When an O atom (bonded to C, and to Hf of the surface) of intact adsorbed acetone on pristine monoclinic HfO₂(-111) (adsorbed at a surface density of 0.76 × 10¹⁴ per cm²) is calculated with r²SCAN+rVV10 (remark: a bond of the surface opens), the O-C bond distance is 1.37 Å, the length of the O-Hf bond to the substrate is 1.97 Å and the height relative to the topmost heavy atom of the surface before adsorption is 0.6 Å.
We ran r²SCAN+rVV10 on an O atom (bonded to C and Si, and to Al of the surface) of intact adsorbed SiPh(OMe)3 on amorphous Al₂O₃ with 7.2 OH groups/nm² (adsorbed at a surface density of 0.45 × 10¹⁴ per cm²) (remark: one small patch, and a learned potential made the glass; the surface is metastable, as it has a lower form) and found that its O-C bond distance is 1.47 Å, its O-Si bond distance is 1.70 Å, its length of the O-Al bond to the substrate is 2.03 Å and its height relative to the topmost heavy atom of the surface before adsorption is 0.0 Å.
When an O atom (in C9H21O3Ti; bonded to C and Ti; one of 2 alike) of the adsorbed product of the step O-H* + Ti(OiPr)4 → O-Ti(OiPr)3* + iPrOH on hydroxylated (001) surface of monoclinic ZrO₂ with 7.5 bridging OH groups per nm² (adsorbed at a surface density of 0.93 × 10¹⁴ per cm²) is calculated with r²SCAN+rVV10 (remark: the product may have lower forms), the O-C bond distance is 1.41 Å, the O-Ti bond distance is 1.83 Å and the height relative to the topmost heavy atom of the surface before adsorption is 1.7 Å.
When an O atom (bonded to C, and to Zn of the surface) of intact adsorbed HCOOH on fluorinated wurtzite ZnO(10-10), with 11.9 F per nm² (coverage 0.75 per nm²) is calculated with r²SCAN+rVV10 (remark: the surface is metastable, as it has a lower form; at best metastable, as a reacted form is lower), the O-C bond distance is 1.23 Å, the length of the O-Zn bond to the substrate is 2.11 Å and the height relative to the topmost heavy atom of the surface before adsorption is -0.3 Å.
We ran r²SCAN+rVV10 on an O atom (in a molecule with no bond to the surface; bonded to C; accepting an H bond from O) of intact adsorbed CF3COOH on Si(100)-(2×1) with one OH and one H coadsorbed on each dimer in a non-alternating arrangement along the row (adsorbed at a surface density of 0.85 × 10¹⁴ per cm²) (remark: the surface is metastable, as it has a lower form; at best metastable, as a reacted form is lower) and found that its O-C bond distance is 1.21 Å, its H···acceptor distance of the hydrogen bond accepted from O is 1.81 Å and its height relative to the topmost heavy atom of the surface before adsorption is 0.3 Å.
When an O atom (in C4H8O; bonded to C, and to Si of the surface) of reacted butanal (turned into C5H11O (with CH3 from the slab, on Si)) on amorphous SiO2 with 2.1 OSiMe3 and 2.1 OH per nm² (coverage 0.69 per nm²) is calculated with r²SCAN+rVV10 (remark: one small patch, and a learned potential made the glass; the surface is metastable, as it has a lower form; other products may be lower), the O-C bond distance is 1.44 Å, the length of the O-Si bond to the substrate is 1.64 Å and the height relative to the topmost heavy atom of the surface before adsorption is -0.4 Å.
We ran r²SCAN+rVV10 on an O atom (in a molecule with no bond to the surface; bonded to C and Hf) of intact adsorbed Hf(MeCp)2Me(OMe) on (0001) surface of β-Si₃N₄ with NH₂ and NH coverages of 6.0 and 6.0 nm⁻² (adsorbed at a surface density of 0.67 × 10¹⁴ per cm²) and found that its O-C bond distance is 1.39 Å, its O-Hf bond distance is 1.93 Å and its height relative to the topmost heavy atom of the surface before adsorption is 3.3 Å.
When an O atom (in CO; bonded to C) of the adsorbed product of the step W(CO)6 → W(CO)5* + CO* on bare (0001)-oriented ruthenium surface (adsorbed at a surface density of 0.99 × 10¹⁴ per cm²) is calculated with r²SCAN+rVV10 (remark: the product may have lower forms), the O-C bond distance is 1.15 Å and the height relative to the topmost heavy atom of the surface before adsorption is 3.1 Å.
We ran r²SCAN+rVV10 on an O atom (bonded to C, and to Ti of the surface; one of 2 alike) of intact adsorbed RuCpEt(CO)2 on clean (100)-oriented TiN surface (adsorbed at a surface density of 0.86 × 10¹⁴ per cm²) and found that its O-C bond distance is 1.23 Å, its length of the O-Ti bond to the substrate is 2.13 Å and its height relative to the topmost heavy atom of the surface before adsorption is 2.1 Å.
We ran r²SCAN+rVV10 on an O atom (bonded to C, and to Zn of the surface) of intact adsorbed acetic acid on bare zinc-blende ZnS(110) (adsorbed at a surface density of 0.82 × 10¹⁴ per cm²) and found that its O-C bond distance is 1.23 Å, its length of the O-Zn bond to the substrate is 2.04 Å and its height relative to the topmost heavy atom of the surface before adsorption is 1.2 Å.